First-principles data

Within HISS, a regular Si-Si bond near the SiO2/Si(001) interface (model 2) (1.9 Å into the Si from interface 1, at a site bonded to 2 O + 2 Si, Fermi level at the VBM of Si) (remark: one site in one model; not checked against measurements) is found to have a formation energy from the neutral site as built (charge +2) of 1.42 eV, a formation energy from the neutral site as built (charge +1) of 1.33 eV and a formation energy from the neutral site as built (charge 0) of 0.00 eV.